DFT results

According to PBE, Pd substituting for Sn in anatase-type SnO2 [I41/amd] (1 in 10) has a lattice constant a of 4.054 Å, a lattice constant c of 10.26 Å, a mean distance from the doped site to its 6 nearest neighbours of 2.037 Å and a change in volume per atom of -1.195 %.